formula; space group; method; mean electron effective mass [m_e]
CsNa2VO4; I-42m; PBEsol; 1.74